crystal, symmetry, case, theory, result, experiment
EuO, Fm-3m, -, HSE, computed electronic band gap 0.2 eV, "band gap = 1.12 eV (rocksalt, 298 K)"
LiCaBr3 (lithium calcium bromide), #11, -, r²SCAN+rVV10, E_f -2.1 eV/atom, -
CaAs2O6, #162, -, r²SCAN, V/N 12 Å³/atom, -
Zr4ON3, #65, V_N (q = 0), r²SCAN, change in total supercell magnetisation on introducing a vacancy 0.00 Bohr magnetons, -
Sc2Ir5ZnB2 (scandium iridium zinc boride), #127, (311) face, r²SCAN, γ_surf 2.4 J m⁻², -
AgAuS, P21/m, -, r²SCAN, computed electronic band gap 0.7 eV, -
Co-Ga-Al compound CoGa2Al6, #189, "(10-12) face, without spin polarization", r²SCAN, γ_surf 1.0 J m⁻², -
W-Co compound WCo3, #187, (20-21) face, r²SCAN, γ_surf 2.1 J m⁻², -
V6Si5 (vanadium silicide), #72, (101) face, r²SCAN, γ_surf 2.3 J m⁻², -
HfZnAl, Imma, -, r²SCAN, density ρ 9.09 g/cc; E_hull (compound itself excluded from the hull) -7 meV per atom; cohesive energy Ec 4.27 eV/atom; D(EF) 0.51 per eV per atom, -
calcite-type aluminum orthoborate, -, -, r²SCAN, electronic part of the relative permittivity at the r²SCAN level 3.04, -
AgBiO2, P21/m, -, "the study of doping limits (r²SCAN+rVV10, against HSE06's band edges)", n-type Fermi-level limit below EC 0.65 eV, -
Fe3GeTe2 (FGT), #194, (0001) face, r²SCAN, electron work function 4.6 eV, -
Sc2BiSe (scandium bismuth selenide), #194, -, r²SCAN+rVV10, E_f -1.3 eV/atom, -
wurtz-stannite Cu2CdSiS4, -, Na_i, "the study of a defect (r²SCAN, against HSE06's band edges, with one trapped carrier's self-interaction removed)", "defect formation energy at mid-gap under the most favorable growth conditions 1.75 eV; ΔEf of the interstitial (EF at mid-gap, μ of the pure element) -0.08 eV", -
Fe9Co7, Pm-3m, -, GGA-PBEsol, surface energy of the most stable facet and termination 2.67 J m⁻²; work function Φ for the most stable facet and termination 5.00 eV, -